a Ge dangling bond bonded to two Si atoms and one Ge atom near the interface between SiO2 and fully relaxed Si0.5Ge0.5(001) (0.9 Å into the Si0.5Ge0.5 from interface 1, total charge 0, reaction: Ge-H → H in one of that atom's back bonds) was studied in r2SCAN (remark: one path at one site in one model; the products have a lower arrangement; only H's modes are counted, with one too many at the saddle; the same calculation in HSE06 missed its lab check), where its zero-point correction to the forward barrier (with hydrogen) equals -0.031 eV, its zero-point correction to the forward barrier (with deuterium) equals -0.022 eV, its zero-point correction to the reverse barrier (with hydrogen) equals 0.010 eV, its zero-point correction to the reverse barrier (with deuterium) equals 0.007 eV, its zero-point correction to the reaction energy (with hydrogen) equals -0.042 eV and its zero-point correction to the reaction energy (with deuterium) equals -0.029 eV.